formula	case	functional	remark	result
reactant complex of the gas-phase oxidative addition Ru(acac)2(CO) + HI → RuH(acac)2I(CO)	singlet; acac: acetylacetonate	ωB97X-D3(BJ)	-	I-H distance (bond that the reaction breaks) 1.61 Å; I-H Mayer bond order (bond that the reaction breaks) 0.95; Ru-I distance (bond that the reaction forms) 2.65 Å; Ru-I Mayer bond order (bond that the reaction forms) 0.61; Ru-H distance (bond that the reaction forms) 3.25 Å; Ru-H Mayer bond order (bond that the reaction forms) 0.00
surface reaction NHN_ads → NH_ads + N_ads on single-crystal Ir(100)	-	r2SCAN+rVV10//rev-vdW-DF2	the same calculation in rev-vdW-DF2 missed its lab check	activation barrier from the adsorbed reactant 0.56 eV
reaction Ta((CH3)3CN)(N(CH3)2)3(NH2)* + H* → Ta((CH3)3CN)(N(CH3)2)2(NH2)* + HN(CH3)2* on N-terminated ε-TaN(10-11)	-	rev-vdW-DF2	this method puts whole depositions too far uphill	reaction energy (each species adsorbed separately) -1.11 eV
hydroxylated α-cristobalite SiO2(101) (single silanols, 4.9 OH/nm²)	C atom (in a molecule with no bond to the surface; bonded to 2 H, O and C; one of 3 alike) of intact adsorbed (3-aminopropyl)triethoxysilane, coverage 0.61 per nm²	PBEsol ΔSCF on r2SCAN+rVV10 geometries	not checked against measurements	core-level C 1s binding-energy shift (relative to C bonded to 2 H, O and C in gaseous APTES) 0.34 eV